We ran DD-PBE0 on HSE06 geometries on a complex of substitutional niobium on the hafnium site and substitutional silicon on the hafnium site in monoclinic hafnium dioxide (-2 charge state, S = 1/2, symmetry close to C1) (remark: may be spin-contaminated) and found that its total hafnium spin population is 0.03 electrons, its total niobium spin population is 1.49 electrons, its total oxygen spin population is 0.07 electrons and its total silicon spin population is -0.60 electrons.